Computed values

Formula, Symmetry, Case, Method, WF [eV]
TaPt2, Cmcm, "(001) surface, 11.8 Å film", HSE, 5.01
TiCoNi2Si2, "P2_1/m, monoclinic", "(001) slab, 13.9 Å thick", HISS, 4.51